Calculated properties

formula	space group	functional	volume per atom [Å³ per atom]
Ga2InScO6	R3	LDA	10.6